1. MgCd₄Se₃S₂ [#5]: DFT-PBEsol bulk modulus 54 GPa
2. Ca3AgIn2 [P4/mmm]: DFT-PBEsol volume 26 Å³ per atom